am-InGaZnO$_{4}$, O atom (bonded to 1 In, 1 Ga and 2 Zn; 3.18 Å from the defect) at an O vacancy (charge 0; the missing O was bonded to 1 In and 2 Zn; nearest metals Zn at 1.9 Å, In at 1.9 Å, Zn at 2.3 Å, Ga at 2.8 Å and Ga at 3.0 Å) by LAK on r2SCAN geometries (remark: such values missed their lab check; a learned potential made the glass) => ¹⁷O quadrupole coupling C_Q (eQV_zz/h) -2.27 MHz
a-In-Ga-O (cation ratio In:Ga = 2:1), O atom (bonded to 3 In and 1 Ga; 2.09 Å from the defect) at interstitial H (charge -1; as a hydroxyl; nearest metals In at 2.4 Å, In at 2.5 Å, In at 2.6 Å, Ga at 2.8 Å and In at 3.1 Å) by LAK on r2SCAN geometries (remark: such values missed their lab check; a learned potential made the glass; the structure isn't a minimum in HSE06; it may ionize in a larger cell; metals trap two of the electrons, and in HSE06 such forms are almost never as stable as charge +1) => ¹⁷O quadrupole coupling C_Q (eQV_zz/h) 3.30 MHz
amorphous 4:2:3 indium-gallium-zinc oxide, O atom (bonded to 1 In, 2 Ga and 1 Zn; 2.97 Å from the defect) at an O vacancy holding one H (charge -1; as H on metal; the missing O was bonded to 1 In, 1 Ga and 2 Zn; nearest metals In at 1.4 Å, In at 2.1 Å, In at 2.1 Å, Zn at 3.0 Å and Ga at 3.4 Å) by HSE06 on r2SCAN geometries (remark: such values missed their lab check; a learned potential made the glass; metals trap two of the electrons, and in HSE06 such forms are almost never as stable as charge +1) => ¹⁷O quadrupole coupling C_Q (eQV_zz/h) 2.89 MHz
amorphous 1:1:2 indium-gallium-zinc oxide, O atom (bonded to 1 In and 2 Zn; 2.76 Å from the defect) at interstitial H (charge +1; as a hydroxyl; nearest metals Zn at 2.3 Å, Zn at 2.6 Å, Zn at 2.6 Å, In at 2.7 Å and In at 2.8 Å) by HSE06 on r2SCAN geometries (remark: such values missed their lab check; a learned potential made the glass) => ¹⁷O quadrupole coupling C_Q (eQV_zz/h) 5.69 MHz
amorphous 1:3:2 indium-gallium-zinc oxide, O atom (bonded to 2 In and 1 Ga; 2.91 Å from the defect) at interstitial H (charge +1; as a hydroxyl; nearest metals Ga at 2.4 Å, In at 2.7 Å, In at 2.7 Å, Ga at 3.0 Å and Zn at 3.3 Å) by LAK on r2SCAN geometries (remark: such values missed their lab check; a learned potential made the glass) => ¹⁷O quadrupole coupling C_Q (eQV_zz/h) 4.55 MHz
a-Ga-Zn-O (cation ratio Ga:Zn = 1:2), O atom (bonded to 4 Zn at 1.93 to 2.08 Å), quenched structure 1, no defects by DFT-r2SCAN (remark: such values missed their lab check; a learned potential made the glass; the sign means little, as η is near 1) => ¹⁷O quadrupole coupling C_Q (eQV_zz/h) 2.08 MHz, asymmetry parameter of the nuclear quadrupole interaction 0.91
amorphous In-Zn oxide (In:Zn = 5:1), O atom (bonded to 4 In at 2.11 to 2.38 Å), defect-free, quenched sample 1 by HSE06 on r2SCAN geometries (remark: such values missed their lab check; a learned potential made the glass) => ¹⁷O quadrupole coupling C_Q (eQV_zz/h) -2.33 MHz
amorphous 2:1:1 indium-gallium-zinc oxide, O atom (bonded to 2 In and 1 Zn; 3.82 Å from the defect) at interstitial H (charge -1; as H on metal; nearest metals In at 1.9 Å, In at 1.9 Å, In at 2.9 Å, Zn at 3.3 Å and Ga at 3.4 Å) by DFT-r2SCAN (remark: such values missed their lab check; a learned potential made the glass; usually not the lowest form at this charge; the sign means little, as η is near 1) => ¹⁷O quadrupole coupling C_Q (eQV_zz/h) -5.13 MHz, asymmetry parameter of the nuclear quadrupole interaction 0.90
amorphous In-Ga-Zn oxide (In:Ga:Zn = 1:3:6), O atom (bonded to 1 Ga and 2 Zn at 1.83 to 1.97 Å), defect-free, quenched sample 4 by DFT-r2SCAN (remark: such values missed their lab check; a learned potential made the glass) => ¹⁷O quadrupole coupling C_Q (eQV_zz/h) 6.33 MHz, asymmetry parameter of the nuclear quadrupole interaction 0.40
a-Ga-Zn-O (cation ratio Ga:Zn = 2:1), O atom (bonded to 3 Ga; 2.60 Å from the defect) at an O vacancy holding one H (charge -1; as H on metal; the missing O was bonded to 2 Ga and 2 Zn; nearest metals Ga at 1.1 Å, Ga at 1.7 Å, Zn at 2.5 Å, Ga at 3.2 Å and Zn at 3.4 Å) by HSE06 on r2SCAN geometries (remark: such values missed their lab check; a learned potential made the glass; metals trap two of the electrons, and in HSE06 such forms are almost never as stable as charge +1; includes a lasting rearrangement of the glass) => ¹⁷O quadrupole coupling C_Q (eQV_zz/h) 5.63 MHz
amorphous 3:1:2 indium-gallium-zinc oxide, O atom (bonded to 2 In, 1 Ga and 1 Zn; 2.88 Å from the defect) at interstitial H (charge -1; as H on metal; nearest metals In at 1.8 Å, Zn at 1.8 Å, In at 2.8 Å, Zn at 2.8 Å and Zn at 3.0 Å) by DFT-r2SCAN (remark: such values missed their lab check; a learned potential made the glass; usually not the lowest form at this charge; includes a lasting rearrangement of the glass) => ¹⁷O quadrupole coupling C_Q (eQV_zz/h) 3.46 MHz, asymmetry parameter of the nuclear quadrupole interaction 0.60
am-In$_{2}$O$_{3}$, O atom (bonded to 4 In; 3.29 Å from the defect) at an O vacancy holding two H (charge 0; as two H on metals; the missing O was bonded to 4 In; nearest metals In at 2.0 Å, In at 2.1 Å, In at 2.9 Å, In at 3.2 Å and In at 3.6 Å) by LAK on r2SCAN geometries (remark: such values missed their lab check; a learned potential made the glass; the structure isn't a minimum in HSE06) => ¹⁷O quadrupole coupling C_Q (eQV_zz/h) 2.60 MHz
amorphous 4:1:1 indium-gallium-zinc oxide, O atom (bonded to 4 In; to 3 In without the defect; 2.47 Å from the defect) at an O vacancy (charge +2; the missing O was bonded to 2 In and 1 Ga; nearest metals In at 2.1 Å, In at 2.2 Å, Ga at 2.2 Å, In at 3.2 Å and In at 3.9 Å) by DFT-r2SCAN (remark: such values missed their lab check; a learned potential made the glass) => ¹⁷O quadrupole coupling C_Q (eQV_zz/h) 2.89 MHz, asymmetry parameter of the nuclear quadrupole interaction 0.64
amorphous Ga2O3, O atom (bonded to 3 Ga at 1.85 to 1.91 Å), defect-free, quenched sample 2 by DFT-r2SCAN (remark: such values missed their lab check; a learned potential made the glass) => ¹⁷O quadrupole coupling C_Q (eQV_zz/h) 5.36 MHz, asymmetry parameter of the nuclear quadrupole interaction 0.36
a-In-Ga-O (cation ratio In:Ga = 1:2), O atom (bonded to 2 In and 2 Ga; 3.70 Å from the defect) at interstitial H (charge -1; as a hydroxyl; nearest metals Ga at 2.5 Å, In at 2.6 Å, Ga at 2.7 Å, In at 2.7 Å and In at 3.5 Å) by HSE06 on r2SCAN geometries (remark: such values missed their lab check; a learned potential made the glass; metals trap two of the electrons, and in HSE06 such forms are almost never as stable as charge +1; includes a lasting rearrangement of the glass) => ¹⁷O quadrupole coupling C_Q (eQV_zz/h) 2.98 MHz
amorphous 5:1:6 indium-gallium-zinc oxide, O atom (of a hydroxyl; neighbours Zn at 2.12 Å (which has 4 O), Zn at 2.18 Å (4 O), In at 2.22 Å (5 O); H at 0.972 Å; 0.97 Å from the defect) at interstitial H (charge +1; as a hydroxyl; nearest metals Zn at 2.5 Å, Zn at 2.6 Å, In at 2.7 Å, In at 3.0 Å and Zn at 3.3 Å) by DFT-r2SCAN (remark: such values missed their lab check; a learned potential made the glass) => ¹⁷O quadrupole coupling C_Q (eQV_zz/h) -5.94 MHz, asymmetry parameter of the nuclear quadrupole interaction 0.48